First-principles data

[SG4] Zn2Hg4Se5Te (space group P3m1): mean atomic volume = 27.6 Å³ per atom
[r2SCAN meta-GGA] tetragonal In4GaSb5 (space group I-4): mean atomic volume = 33.8 Å³ per atom
[DFT (PBEsol)] tetragonal K2AgPO4 (space group I-42m): mean atomic volume = 16.4 Å³ per atom
[r2SCAN meta-GGA] Ge3S2Se (space group P4/mmm): mean atomic volume = 20.5 Å³ per atom